Computed values

## low-density amorphous InGaZnO₄ (4.75 g/cm³), O atom (bonded to 2 Ga and 2 Zn; 3.62 Å from the defect) at interstitial H (charge +1; as a hydroxyl; nearest metals Ga at 2.4 Å, Ga at 2.6 Å, Zn at 2.7 Å, Zn at 2.9 Å and In at 3.2 Å)
LAK on r2SCAN geometries results
remark: such values missed their lab check; a learned potential made the glass; the sign means little, as η is near 1
quadrupole coupling C_Q of ¹⁷O: -2.30 MHz